Simulation summary

## CH2CHNH2(a) → CHCHNH2(a) + H(a) on NiAl(110)-Al/Ni
RPBE//rev-vdW-DF2 results
remark: not checked against measurements
ΔE of reaction with adsorbates at infinite separation: 0.25 eV

## hydrogenated amorphous silicon carbide (SiC:H) with 42% H (modelled as Si40C44H60), reaction Si-CH3 + H2 → Si-H + CH4 of one molecule with one Si-CH3 bond, lowest found in a search over such bonds
r2SCAN+rVV10 results
remark: this method missed its lab check on reaction energies; the glass is a bond-switching model
E_products − E_reactants (free molecule and empty glass as reactants, byproduct removed to the gas phase): -0.50 eV

## the reaction MoO2(CH3)F* → MoO2F* + CH3* on Mo(110)
r2SCAN+rVV10//rev-vdW-DF2 results
remark: this method puts whole depositions too far uphill
ΔE of reaction with adsorbates at infinite separation: -0.58 eV

## reaction Mo((CH3)3CN)2(N(CH3)2)2(NH)* → Mo((CH3)3CN)2(N(CH3)2)2* + NH* on Mo/N-terminated β-Mo2N(001)
r2SCAN+rVV10//rev-vdW-DF2 results
remark: this method puts whole depositions too far uphill
ΔE of reaction with adsorbates at infinite separation: -1.34 eV

## reaction Ni(CH2CCH2)(Cp)* → Ni(Cp)* + CH2CCH2* on Ni-terminated δ-Ni2Si(100) (axes b < a < c)
optB88-vdW//rev-vdW-DF2 results
remark: this method puts whole depositions too far uphill
ΔE of reaction with adsorbates at infinite separation: -0.15 eV

## dissociation of adsorbed CHNH into adsorbed HCN and adsorbed H on the Si-terminated (021) surface of C49-TiSi2 (indexed with a < c < b)
RPBE//rev-vdW-DF2 results
remark: not checked against measurements
ΔE of reaction with adsorbates at infinite separation: 0.06 eV

## RuO(OH)* → RuO* + OH* on Ru(0001)
RPBE//rev-vdW-DF2 results
remark: this method puts whole depositions too far uphill
ΔE of reaction with adsorbates at infinite separation: 0.14 eV

## disordered RuO2/Ru(0001) with 3.8 OH nm⁻², a stand-in for ruthenium's native oxide, reaction [C6H6N]* + HfCl4 → Cl* + [C6H6N]HfCl3 at a full inhibitor layer of aniline (bound by aniline + OH* → C6H6N* + H2O; 3.8 per nm²), 1.57 nm² cell
r2SCAN+rVV10 results
remark: not checked against measurements; one patch of a glass that a learned potential made
energy of the separated products relative to the separated reactants: 0.83 eV